Calculations on a Ga atom (bonded to 5 O at 1.86 to 2.06 Å) in a-In–Ga–Zn–O with cation ratio In:Ga:Zn = 2:3:1 (no defects, quench #7) with r²SCAN (remark: such values missed their lab check; a learned potential made the glass) yield a quadrupole coupling C_Q of ⁷¹Ga of -10.0 MHz and a field-gradient asymmetry η of 0.13.

With HSE06 on r²SCAN geometries, we obtain for a Ga atom (bonded to 5 O; 3.65 Å from the defect) at an O vacancy holding one H (charge -1; as H on metal; the missing O was bonded to 2 In and 2 Ga; nearest metals Ga at 1.6 Å, In at 2.1 Å, Ga at 2.2 Å, In at 2.8 Å and Zn at 3.4 Å) in a-In–Ga–Zn–O with cation ratio In:Ga:Zn = 3:2:1 (remark: such values missed their lab check; a learned potential made the glass; it may ionize in a larger cell; metals trap two of the electrons, and in HSE06 such forms are almost never as stable as charge +1; the sign means little, as η is near 1) a quadrupole coupling C_Q of ⁷¹Ga of -6.5 MHz.

With r²SCAN, we obtain for a Ga atom (bonded to 5 O; 2.89 Å from the defect) at an O vacancy holding one H (charge -1; as H on metal; the missing O was bonded to 2 Ga; nearest metals Ga at 1.9 Å, Ga at 2.3 Å, Zn at 2.6 Å, Ga at 2.9 Å and Zn at 3.0 Å) in a-In–Ga–Zn–O with cation ratio In:Ga:Zn = 1:4:1 (remark: such values missed their lab check; a learned potential made the glass; metals trap two of the electrons, and in HSE06 such forms are almost never as stable as charge +1) a quadrupole coupling C_Q of ⁷¹Ga of 10.2 MHz and a field-gradient asymmetry η of 0.73.

Calculations on a Ga atom (bonded to 4 O; 3.88 Å from the defect) at interstitial H (charge -1; as a hydroxyl; nearest metals Ga at 2.3 Å, Zn at 2.4 Å, Ga at 2.6 Å, Ga at 3.1 Å and Zn at 3.2 Å) in amorphous Ga-Zn oxide (Ga:Zn = 5:1) with r²SCAN (remark: such values missed their lab check; a learned potential made the glass; metals trap two of the electrons) yield a quadrupole coupling C_Q of ⁷¹Ga of 16.1 MHz and a field-gradient asymmetry η of 0.32.

Calculations on a Ga atom (bonded to 5 O; to 4 O without the defect; 3.40 Å from the defect) at an O vacancy (charge +2; the missing O was bonded to 2 Ga and 1 Zn; nearest metals Zn at 2.2 Å, Ga at 2.9 Å, Ga at 3.4 Å, Ga at 3.4 Å and Zn at 3.4 Å) in amorphous Ga-Zn oxide (Ga:Zn = 2:1) with LAK on r²SCAN geometries (remark: such values missed their lab check; a learned potential made the glass; includes a lasting rearrangement of the glass; the sign means little, as η is near 1) yield a quadrupole coupling C_Q of ⁷¹Ga of -8.5 MHz.

Calculations on a Ga atom (bonded to 4 O at 1.83 to 1.89 Å) (the higher in coupling of 2 such) in amorphous InGaO_x (In/Ga = 2/1) (no defects, quench #3) with r²SCAN (remark: such values missed their lab check; a learned potential made the glass) yield a quadrupole coupling C_Q of ⁷¹Ga of 16.0 MHz and a field-gradient asymmetry η of 0.33.

With HSE06 on r²SCAN geometries, we obtain for a Ga atom (bonded to 4 O at 1.84 to 1.88 Å) in a-In–Ga–Zn–O with cation ratio In:Ga:Zn = 1:3:2 (no defects, quench #6) (remark: such values missed their lab check; a learned potential made the glass) a quadrupole coupling C_Q of ⁷¹Ga of -11.0 MHz.

Calculations on a Ga atom (bonded to 4 O; 2.50 Å from the defect) at interstitial H (charge +1; as a hydroxyl; nearest metals Ga at 2.5 Å, In at 2.7 Å, In at 2.7 Å, Ga at 2.8 Å and In at 3.1 Å) in amorphous In-Ga oxide (In:Ga = 1:1) with HSE06 on r²SCAN geometries (remark: such values missed their lab check; a learned potential made the glass) yield a quadrupole coupling C_Q of ⁷¹Ga of -20.4 MHz.